## Co4 Fe1 Si3 Th1 (space group P4/mmm)
DFT (r2SCAN) results
magnetic moment per atom: 0.00 μB per atom

## Bi12 In20 Se47 Te1 (space group P1)
HSEsol results
magnetic moment per atom: 0.00 μB per atom

## Ge2 Ni11 Se4 (space group P-4m2)
r2SCAN+rVV10 results
remark: the magnetic order is undecided
magnetic moment per atom: 0.00 μB per atom

## Cd3 P3 Pr1 (space group P6₃/mmc)
DFT (r2SCAN) results
remark: 4f moments left out
magnetic moment per atom: 0.00 μB per atom

## Al1 In4 Zr5 (space group P4/mmm)
r2SCAN+rVV10 results
magnetic moment per atom: 0.00 μB per atom

## B1 P2 Rb3 (space group C2/c)
r2SCAN+rVV10 results
magnetic moment per atom: 0.00 μB per atom

## Au1 Cu6 Ge1 (space group P-6m2)
r2SCAN+rVV10 results
magnetic moment per atom: 0.00 μB per atom

## Ga3O3(AsO4) (space group R3m)
DFT (r2SCAN) results
magnetic moment per atom: 0.00 μB per atom